ZB AsGa, interstitial ruthenium atom, spin-polarized, total moment 0 μB at charge state +2 and 1 μB at charge state +1; HSE06 + one-dimensional multiphonon theory (remark: other routes probably dominate; such values missed their lab check badly, and real capture can be far faster); direct NMP hole capture cross section, 300 K, charge state +1: 8e-19 cm²; direct NMP hole capture cross section, 150 K, charge state +1: 6.3e-19 cm²; direct NMP hole capture cross section, 450 K, charge state +1: 8e-19 cm²; hole trapping coefficient at 300 K via direct multiphonon emission, trap charge state +1 prior to capture: 1.2e-11 cm³/s; activation energy of the hole capture cross section near 300 K for charge state +1: 0.00 eV
a free-standing (0001) film of 7 cation layers cut from α (corundum, R-3c) Al2O3, indexed on a 4.8 × 4.8 × 13.0 Å cell, 2×2 cell, bare, doped with 1 Sc for Al per 78 Å² cell, dopants in the second cation layer; LDA on r2SCAN+rVV10 geometries (remark: the same calculation in r2SCAN+rVV10 missed its lab check); Sc dopant segregation energy from the center of the film (negative favors segregation): -0.055 eV per Sc
reaction H2* + Cl* → HCl* + H* on Ru/Si-terminated CsCl-type RuSi(110) precovered with 8.2 Cl per nm², in-plane cell area 0.97 nm²; r2SCAN+rVV10//rev-vdW-DF2 (remark: the same calculation in rev-vdW-DF2 missed its lab check on clean surfaces' barriers; the layer has a lower arrangement that the search missed; the surface itself rearranges; the layer rearranges into a higher form than its reference, and a lower one may exist; the search may have missed a lower arrangement of the layer; it binds differently on the clean surface); change in transition-state energy from the clean surface, with both energies relative to the gas: 1.37 eV
Ir(hfac)(CO)₂(ads) → Ir(hfac)(CO)(ads) + CO(ads) on Ir(211) bearing 4.4 Al atoms per square nanometre, 1.82 nm² cell, hfac: hexafluoroacetylacetonate; harmonic transition-state theory on rev-vdW-DF2 (remark: this method missed its lab check on clean surfaces' barriers; it may split as it lands; may be too fast, as any rise to the separated fragments isn't counted); base-10 logarithm of the forward reaction rate constant in s⁻¹ at 200 °C: 9.8; base-10 logarithm of the forward reaction rate constant in s⁻¹ at 300 °C: 10.4; base-10 logarithm of the forward reaction rate constant in s⁻¹ at 400 °C: 10.8
Cl diffusion along the Σ5 (210)[001] symmetric tilt grain boundary in fcc Ag; DFT-r2SCAN (remark: this method missed its lab check); ΔE for moving the solute from its most stable bulk Ag site to the segregation site (negative = downhill): -0.64 eV
amorphous InGaZnO_x (In/Ga/Zn molar ratio 1/1/4), O atom (bonded to 1 In and 3 Zn at 1.92 to 2.27 Å), pristine structure from quench run 5; r2SCAN with semicore states (remark: such values missed their lab check; a learned potential made the glass); C_Q (e²qQ/h) of ¹⁷O: -2.51 MHz
Al₆Re (Cmcm), Re excess of 0.2 at.%; PBEsol + transition-state theory with r2SCAN vibrations (remark: the same calculation in r2SCAN missed its lab check on diffusion in compounds; a lower path may exist); diffusion activation energy Q of Al in the c direction at 300 °C (net atomic transport, not tracer): 1.41 eV; log10 of the mass-transport (non-tracer) diffusion coefficient of Al along the c axis in cm²/s at 100 °C: -21.7; log10 of the mass-transport (non-tracer) diffusion coefficient of Al along the c axis in cm²/s at 300 °C: -15.1; log10 of the mass-transport (non-tracer) diffusion coefficient of Al along the c axis in cm²/s at 400 °C: -13.2
Mo (Im3̄m), ordered alloy with Mg substituting for 1 of 16 Mo atoms, uncharged Mo₁₅Mg ordered cell, symmetry Pm-3m, pulled along [100] under uniaxial stress; DFT-PBEsol; σ_true at 1% tensile strain: 3.36 GPa; σ_true at 2.5% tensile strain: 8.04 GPa; σ_true at 5% tensile strain: 14.8 GPa; σ_true at 7.5% tensile strain: 20.2 GPa; σ_true at 10% tensile strain: 24.1 GPa; σ_true at 12.5% tensile strain: 25.7 GPa
one Ag atom dissolved in the fluorosilicate dielectric (SiOF) with 7% F, charge q = +1, EF − E_VBM = Eg/2, mean of the per-cell minimum-energy sites; DFT-r2SCAN (remark: not checked against measurements; the glass is a bond-switching model); formation energy in the Ag-rich limit (bulk Ag reference): 1.72 eV; insertion energy relative to an isolated Ag atom: -1.15 eV
SiO2 on Si(001) (model 4), Si atom (bonded to 1 F at 1.57 Å and 3 O at 1.61 to 1.62 Å; bonded to the added F; 3.4 Å into the amorphous SiO2 from the interface) at a Si dangling bond (backed by three O) with added F (charge 0; 2.6 Å into the amorphous SiO2 from the interface) in a stack; PBEsol ΔSCF on HSE06 geometries (remark: atoms' shifts narrowly missed their lab check; one small model of the interface; the frozen core made Si's shifts 12% too large in test molecules; includes this model's interface dipole); Si 2p core-level shift relative to the mean binding energy inside defect-free Si: 3.84 eV; initial-state term of the Si 2p XPS chemical shift, measured from the mean peak position within the Si layer of the defect-free model: 1.43 eV; core-hole relaxation contribution to the Si 2p photoelectron binding-energy shift, with zero at the mean line inside the defect-free silicon: 2.41 eV
clean (110) facet of NiAl, ordered monolayer of the phosphonic acid C10H6F17O3P (R-PO(OH)2 → RPO3H* + ½ H2, R = 1H,1H,2H,2H-perfluorodecyl), surface density 2.89 molecules per nm², 1 in each cell; r2SCAN+rVV10 on rev-vdW-DF2 geometries (remark: this kind of calculation missed its lab check; such changes were mostly too negative); work function shift ΔΦ on coating: -0.15 eV
bare hexagonal La₂O₃(0001) surface, surface O atom (bonded to 3 La, and to Si of the adsorbate; 0.6 Å above the adsorbate-free surface's top heavy atom) beside reacted SiCl4 (split into Cl3Si (on La and O) and Cl (on La)), adsorbate coverage of 0.83 per nm²; r2SCAN+rVV10 (remark: other products may be lower); minimum bond distance r_min(O–La): 2.65 angstrom; longest O–La bond length: 2.66 angstrom; oxygen–silicon bond distance to the adsorbate: 1.59 angstrom
gas-phase dissociation SbMe2(OiPr)⁻ → SbMe(OiPr)⁻ + CH3; ωB97M-V//ωB97X-D3(BJ) (remark: not checked against measurements; the ion is at best metastable); dissociation energy D_0: 1.26 eV
bare Si(111), with adatoms and rest atoms (2×2), C atom (bonded to H and 2 C; C-C 1.36 to 1.49 Å) of intact adsorbed aniline, adsorbate coverage of 0.65 per nm²; r2SCAN on r2SCAN+rVV10 geometries (remark: the real surface's full reconstruction is left out); Bader atomic charge q(C) in the electronic ground state: 0.11 e; QTAIM charge of C in the presence of the core hole, including the hole's charge: -1.23 e; ΔN_Bader of the adsorbate (core-hole state minus ground state, overestimates charge transfer): 0.38
antipolar orthorhombic (Pbca) HfO2 with Gd on 12.5% of the cation sites and compensating vacancies on 3.12% of the O sites, clamped to the polar phase's (111) plane at -2% biaxial strain, in its own lowest orientation, one quasi-random Hf28Gd4O62 cell; DFT-PBEsol (remark: not checked against measurements); min(apc, bpc, cpc): 5.045 angstrom; intermediate pseudocubic lattice constant: 5.090 angstrom; longest pseudocubic lattice parameter: 5.185 angstrom
CoSi₂ (Fm3̄m), F bound to the Si vacancy; DFT-r2SCAN (remark: not checked against measurements); log10 of the vacancy concentration per host atom required to trap 50% of the F at 100 °C: -15.0; log10 of the vacancy concentration per host atom required to trap 50% of the F at 400 °C: -8.1; log10 of the vacancy concentration per host atom required to trap 50% of the F at 800 °C: -4.9
zinc-blende ZnSe (F-43m), Sn on Zn's site, net spin 1 μB at charge +1 and 0 μB at charge 0; HSE06 + one-dimensional multiphonon theory (remark: other routes probably dominate; such values missed their lab check badly, and real capture can be far faster); σn(T = 300 K) for direct multiphonon capture of an electron at a defect of charge +1: 4.2e-15 cm²; σn(T = 150 K) for direct multiphonon capture of an electron at a defect of charge +1: 4.5e-16 cm²; σn(T = 450 K) for direct multiphonon capture of an electron at a defect of charge +1: 1.2e-14 cm²; direct multiphonon rate coefficient for electron capture at T = 300 K into the defect with initial charge q = +1: 1.3e-07 cm³/s; Eσ for electron capture near 300 K, initial charge state q = +1: 0.08 eV
clean Si(001)-2×1, with its top layer of Ge, reaction Sn (second layer) + Ge (top layer) → Sn (top layer) + Ge (second layer) (direct exchange between the top two layers; the two bonded atoms swap places directly, with no adatom or vacancy to help), 2.36 nm² cell; RPBE//r2SCAN+rVV10 (remark: not checked against measurements; a bare dimer is flat rather than buckled in some state; may be too high, as neighbouring dimers tilt alike at a saddle); forward barrier, highest climb from a minimum to a saddle point: 1.08 eV; reverse reaction barrier, largest minimum-to-saddle-point rise: 1.34 eV
clean gold (111) surface, ordered monolayer of the carboxylic acid C3H6O2 (R-COOH → RCOO* + ½ H2, R = ethyl); optB88-vdW on rev-vdW-DF2 geometries (remark: this kind of calculation missed its lab check; without the herringbone reconstruction); grafting density giving the lowest per-molecule energy (of 3.92, 4.58 and 5.49): 4.58 molecules/nm²
reaction Ru(CH2CHCHCH2)(PhEt)* → Ru(CH2CHCCH2)(PhEt)* + H* on Ru(10-15) precovered with 11.8 H per nm², 1.69 nm² cell, PhEt: ethylbenzene; harmonic transition-state theory on optB88-vdW//rev-vdW-DF2 (remark: the same calculation in rev-vdW-DF2 missed its lab check on clean surfaces' barriers; an adsorbate's ring lies on the surface, and has nearly left its metal; may be too fast, as any rise to the separated fragments isn't counted); base-10 logarithm of the forward reaction rate constant in s⁻¹ at 200 °C: 5.4; base-10 logarithm of the forward reaction rate constant in s⁻¹ at 300 °C: 6.7; base-10 logarithm of the forward reaction rate constant in s⁻¹ at 400 °C: 7.7
β-phase Si₃N₄(0001) at coverages of 6.0 NH₂ nm⁻² and 6.0 NH nm⁻², reaction N-H* + In(NMe2)3 → N-In(NMe2)2* + HNMe2 (first ligand exchange), in-plane supercell area of 1.50 nm²; transition-state theory on HSE06-D3(BJ)//r2SCAN+rVV10 with a ωB97M-V cluster correction (remark: r2SCAN+rVV10 missed its lab check on barriers); base-10 logarithm of the forward reaction rate constant (s⁻¹) from the adsorbed complex at 100 °C: 5.3; base-10 logarithm of the forward reaction rate constant (s⁻¹) from the adsorbed complex at 200 °C: 6.9; base-10 logarithm of the forward reaction rate constant (s⁻¹) from the adsorbed complex at 300 °C: 8.0; base-10 logarithm of the forward reaction rate constant (s⁻¹) from the adsorbed complex at 400 °C: 8.7
monoclinic O₂Zr, hafnium-titanium pair (Hf_Zr–Ti_Zr), charge 0, atom: Hf with 7 O at 2.06 to 2.24 Å, part of the defect; PBEsol ΔSCF on r2SCAN geometries (remark: such values missed their lab check, which had only other elements; the frozen core may make Hf's shifts 10 to 20% too large); ΔEB(Hf 4f) relative to Hf_Zr (q = 0): -0.05 eV
C_Si near the interface of SiO₂ with the polar (0001) and (000-1) faces of 4H-SiC, 1.4 Å deep in 4H-SiC, interface 2, C-face (0001̄) 4H-SiC/SiO₂; HISS (remark: one site in one model; a metastable level in HSE06; includes a wider rearrangement of the stack; the same calculation in HSE06 missed its lab check); ε(+2/+1) − E_VBM, 4H-SiC: 1.43 eV
monoclinic HfO₂ (P2₁/c), strontium-vacancy pair (Sr_Hf–v_O), O site, CN = 3 (Hf), d_avg = 2.08 Å, M = 0 μB (q = 0), 1 μB (q = -1); DD-r2SCAN (remark: from an extrapolated curve; such barriers missed their lab check, and real ones can be far lower); ΔEb for electron capture, q = 0 (classical, from potential energy curves along the configuration coordinate): 0.03 eV